DFT results

When the thermal ALD cycle RuH2(PF3)4 / purge / H2O / purge for Ru on Ru(0001) (doses: 10 Pa for 2 s then 100 Pa for 10 s, with 5 s purges) is calculated with a mean-field microkinetic model on RPBE//rev-vdW-DF2 (worse than guessing on published processes) (remark: this model missed its lab check; no growth of Ru; that may be false, as this functional puts deposition too far uphill), the net growth per cycle (GPC) of Ru at 100 °C is 0.00 atoms/nm², the net growth per cycle (GPC) of Ru at 200 °C is 0.00 atoms/nm², the net growth per cycle (GPC) of Ru at 300 °C is 0.00 atoms/nm² and the net growth per cycle (GPC) of Ru at 400 °C is 0.00 atoms/nm².

We ran scalar-relativistic ωB97M-V on an isolated pair of neutral In atoms (lowest electronic state found, spin-unrestricted) (remark: unlike r2SCAN's) and found that its N_α − N_β at R = 0.5 Å is 2.

We ran r2SCAN+rVV10 on polar orthorhombic (Pca21) Hf0.5Zr0.5O2 with Al on 12.5% of the cation sites, Ti on 6.25% of the cation sites and compensating vacancies on 3.12% of the O sites (stress-free, one quasi-random Hf13Zr13Al4Ti2O62 cell) (remark: a more distorted form of the stress-free polar phase is lower) and found that its crystal volume per cation-sublattice site is 32.98 Å3 and its mean displacement of the anions along the polar axis from the cubic fluorite positions is 0.199 Å.

We ran PBE0-D3(BJ)/SMD//B3LYP-D4 on the rupture of the Si–N bond of Si(NHSiH3)2(NH2)-NH2 (a molecular model of silicon nitride) by a water molecule aided by the H2PO4⁻ anion under aqueous conditions (explicit solvation by 3 further H2O, 1 mol dm⁻³ etchant, by an associative mechanism) (remark: this method missed its lab check) and found that its relative Gibbs energy of intermediate 3 (adduct, 25 °C, separated reactants = 0) is -0.9 kJ/mol, its ΔG(INT4) vs. separated reactants (adduct, 25 °C) is -18.0 kJ/mol, its G_rel of the 5th TS (Si-O bond scission, T = 25 °C, referenced to separated reactants) is 27.5 kJ/mol, its ΔG of the fifth intermediate (adduct) vs. separated reactants at 25 °C is -20.6 kJ/mol, its G_rel of the 6th TS (Si–N bond scission, T = 25 °C, zero at separated reactants) is -0.5 kJ/mol and its relative Gibbs energy of the post-reaction complex (25 °C, separated reactants as zero) is -56.3 kJ/mol.